{"formula": "NdNi2SbO6", "sg": "P63/m, #176", "xc": "r2SCAN+U+rVV10", "energy of formation [eV/atom]": -2.04}
{"formula": "Li16Cu8V7O28(PO4)", "sg": "P1", "xc": "r2SCAN+U", "shear modulus [GPa]": 32, "Young's modulus [GPa]": 84}
{"formula": "NaNbO3", "sg": "P63/mmc, #194", "xc": "DFT-r2SCAN", "energy of formation [eV/atom]": -2.54, "measured": "NaNbO3 (rhombic, Pbcm): formation enthalpy = -1325 kJ/mol, or -2.747 eV/atom (298 K)"}
{"formula": "La2FeNiSi2", "sg": "P4/nmm, #129", "xc": "DFT-r2SCAN", "largest atomic moment [μB]": 2.35, "magnetisation [T]": 0.00, "size of the spin polarisation at Fermi level [%]": 0.00, "lead of parallel spins over the best other order [meV per magnetic atom]": -124}
{"formula": "Cs2SrTe2", "sg": "Ibam, #72", "xc": "AFQMC on cohesion (against r2SCAN)", "correction by AFQMC to the cohesive energy [eV per atom]": 0.00}
{"formula": "BeB2", "sg": "F-43m, #216", "xc": "DFT-r2SCAN", "bulk modulus [GPa]": 222, "measured": "BeB2 (P6/mmm): bulk modulus = 163 GPa (ceramic, contains a small amount of Be2B, sample density 2.25 g/cm3)"}
{"formula": "rock-salt MgSe", "xc": "the RPA on formation and cohesion (on r2SCAN's orbitals)", "cohesive energy by the RPA [eV per atom]": 3.40, "formation energy by the RPA [eV per atom]": -1.53, "measured": "formation enthalpy = -272 kJ/mol (NaCl type (B1), 298 K); MgSe (phase not stated): cohesive energy = 662 kJ/mol (heats of formation)"}
{"formula": "MnFeGe2", "sg": "Pmn21, #31", "xc": "DFT-r2SCAN", "net moment [μB/atom]": 1.20}
{"formula": "Mn2IrAl", "sg": "F-43m, #216", "xc": "DFT-r2SCAN", "remark": "the magnetic order is undecided", "net moment [μB/atom]": 0.00}
{"formula": "rock-salt SnSe", "sg": "Fm-3m", "xc": "the RPA on formation and cohesion (on r2SCAN's orbitals)", "remark": "from white Sn", "formation energy by the RPA [eV per atom]": -0.45, "measured": "SnSe (Pnma): formation enthalpy = -88.6 kJ/mol"}
{"formula": "LaYRhAl4Si2", "sg": "I4mm, #107", "xc": "DFT-r2SCAN", "calculated band gap [eV]": 0.00}
{"formula": "VCu2Zn", "sg": "P4/mmm, #123", "xc": "PET-OMat, harmonic, on a structure that the potential relaxed and DFT didn't", "lowest optical phonon at Γ (negative if imaginary) by a learned potential [cm⁻¹]": 24, "highest phonon at Γ without the LO shift by a learned potential [cm⁻¹]": 281, "lowest phonon among the waves that double the cell (negative if imaginary) by a learned potential [cm⁻¹]": 12, "most imaginary phonon (negative, or 0 if there is none) by a learned potential [cm⁻¹]": 0, "top of the phonon spectrum by a learned potential [cm⁻¹]": 290, "mean phonon frequency by a learned potential [cm⁻¹]": 167}
{"formula": "Y3ScSi3", "sg": "Cmcm, #63", "xc": "DFT-r2SCAN", "volume [Å³/atom]": 22.2}
{"formula": "orthorhombic BaSi2", "xc": "r2SCAN+rVV10", "density [g/cm³]": 3.70, "energy above competing phases [meV/atom]": -20, "cohesive energy [eV/atom]": 4.42, "measured": "density = 3.68 g/cm³ (orthorhombic BaSi2 type)"}
{"formula": "La5Cu4GaAl15", "sg": "P1, #1", "xc": "DFT-r2SCAN", "calculated band gap [eV]": 0.00}
{"formula": "Ca3O2", "sg": "P4/nmm, #129", "xc": "DFT-r2SCAN", "energy of formation [eV/atom]": -2.53}